* CoFe [Cmme], (010) surface, 7.9 Å film: MEAM (force field) surface energy 2.23 J/m2
* FeCoPtNi [P4mm, No. 99], (110) slab, 5.5 Å thick film: DFT (LDA) (remark: doubtful) surface energy 2.72 J/m2
* Ge2BiSbTe5 [Cm, No. 8], (010) slab, 9.3 Å thick film: DFT (PBE) surface energy 0.17 J/m2
* monoclinic CoGe, (110) slab, 7.1 Å thick film: PET-OMat-S (machine-learned potential) surface energy 1.45 J/m2
* Heusler Ru2FeSn, (110) slab, 6.5 Å thick film: DFT (PBE) (remark: doubtful: it includes the strain energy of another functional's geometry) surface energy 1.83 J/m2
* B2 IrAl, (110) slab, 8.4 Å thick film: DFT (PBE) (remark: doubtful: it includes the strain energy of another functional's geometry) surface energy 1.90 J/m2
* MoCr2Ge6 [C222, No. 21], (001) slab, 6.7 Å thick film: DFT (r2SCAN) (remark: doubtful) surface energy 1.39 J/m2
* GaAl4P5 [I-4, No. 82], (100) slab, 8.7 Å thick film: DFT (PBEsol) (remark: doubtful: it includes the strain energy of another functional's geometry) surface energy 1.57 J/m2